| Crystal | Symmetry | Method | Result |
|---|---|---|---|
| trigonal ordered Zr<sub>0.5</sub>Ti<sub>0.5</sub>Sb<sub>0.5</sub>As<sub>0.5</sub> | P-3m1, No. 164 | r2SCAN | electrons per atom (filled shells, Zr 4d) 3.2; band centre from the Fermi level (filled shells, Zr 4d) -2.78 eV; electrons per atom (filled shells, Ti 3d) 3.0; band centre from the Fermi level (filled shells, Ti 3d) -2.12 eV; electrons per atom (filled shells, Sb 5s) 1.6; band centre from the Fermi level (filled shells, Sb 5s) -9.78 eV |
| rhombohedral SiPF | R3m, No. 160 | r2SCAN+rVV10 | electrons per atom (filled shells, Si 3p) 1.9; band centre from the valence band top (filled shells, Si 3p) -4.77 eV; electrons per atom (filled shells, P 3p) 3.7; band centre from the valence band top (filled shells, P 3p) -2.13 eV; electrons per atom (filled shells, F 2p) 5.6; band centre from the valence band top (filled shells, F 2p) -5.43 eV |
| monoclinic Fr<sub>6</sub>ICl<sub>5</sub> | C2/m, No. 12 | r2SCAN+rVV10 | electrons per atom (filled shells, I 5p) 5.7; band centre from the valence band top (filled shells, I 5p) -0.10 eV; electrons per atom (filled shells, Cl 3p) 5.8; band centre from the valence band top (filled shells, Cl 3p) -0.86 eV |
| Fr2PoCl6 | Fm-3m | r2SCAN+rVV10 | electrons per atom (filled shells, Po 6p) 2.5; electrons per atom (filled shells, Cl 3p) 5.5; band centre from the valence band top (filled shells, Cl 3p) -1.42 eV |
| trigonal CdIBr | P3m1, No. 156 | r2SCAN+rVV10 | electrons per atom (filled shells, Cd 4d) 10; band centre from the valence band top (filled shells, Cd 4d) -7.76 eV; electrons per atom (filled shells, I 5p) 5.5; band centre from the valence band top (filled shells, I 5p) -1.49 eV; electrons per atom (filled shells, Br 4p) 5.6; band centre from the valence band top (filled shells, Br 4p) -2.21 eV |
| monoclinic Cu<sub>10</sub>Te<sub>4</sub>S<sub>13</sub> | Cm, No. 8 | r2SCAN | electrons per atom (filled shells, Cu 3d) 9.7; band centre from the valence band top (filled shells, Cu 3d) -2.12 eV; electrons per atom (filled shells, Te 5s) 1.8; band centre from the valence band top (filled shells, Te 5s) -12.53 eV; electrons per atom (filled shells, Te 5p) 3.3; electrons per atom (filled shells, S 3p) 4.7 |
| orthorhombic Ta<sub>4</sub>RhC<sub>2</sub> | Cmcm, No. 63 | r2SCAN | electrons per atom (filled shells, Ta 5d) 3.8; band centre from the Fermi level (filled shells, Ta 5d) -3.48 eV; electrons per atom (filled shells, Rh 4d) 8.2; band centre from the Fermi level (filled shells, Rh 4d) -3.53 eV; electrons per atom (filled shells, C 2p) 3.3; band centre from the Fermi level (filled shells, C 2p) -4.85 eV |
| Ti2RhAl | I4/mmm | r2SCAN | electrons per atom (filled shells, Ti 3d) 2.9; band centre from the Fermi level (filled shells, Ti 3d) -1.50 eV; electrons per atom (filled shells, Rh 4d) 8.4; band centre from the Fermi level (filled shells, Rh 4d) -3.37 eV; electrons per atom (filled shells, Al 3p) 2.4; band centre from the Fermi level (filled shells, Al 3p) -3.07 eV |
| SrAc2H4S2 | I4/mmm | r2SCAN | electrons per atom (filled shells, Ac 6d) 1.9; electrons per atom (filled shells, Ac 5f) 0.5; band centre from the valence band top (filled shells, Ac 5f) -2.13 eV; electrons per atom (filled shells, H 1s) 1.3; band centre from the valence band top (filled shells, H 1s) -2.20 eV; electrons per atom (filled shells, S 3p) 4.6 |
| triclinic C<sub>16</sub>H<sub>11</sub>F<sub>3</sub>N<sub>2</sub>O<sub>3</sub> | P-1, No. 2 | r2SCAN+rVV10 | electrons per atom (filled shells, C 2p) 2.7; band centre from the valence band top (filled shells, C 2p) -5.29 eV; electrons per atom (filled shells, H 1s) 0.7; band centre from the valence band top (filled shells, H 1s) -5.91 eV; electrons per atom (filled shells, O 2p) 4.3; band centre from the valence band top (filled shells, O 2p) -4.53 eV |
| monoclinic CsLiPbSe<sub>2</sub> | C2/m, No. 12 | r2SCAN+rVV10 | electrons per atom (filled shells, Cs 5p) 6.0; band centre from the valence band top (filled shells, Cs 5p) -8.48 eV; electrons per atom (filled shells, Pb 6s) 1.9; band centre from the valence band top (filled shells, Pb 6s) -7.19 eV; electrons per atom (filled shells, Pb 6p) 1.8; electrons per atom (filled shells, Se 4p) 5.0 |
| orthorhombic Fr<sub>2</sub>PtS<sub>2</sub> | Immm, No. 71 | r2SCAN+rVV10 | electrons per atom (filled shells, Pt 5d) 8.7; band centre from the valence band top (filled shells, Pt 5d) -2.81 eV; electrons per atom (filled shells, S 3p) 4.9; band centre from the valence band top (filled shells, S 3p) -3.03 eV |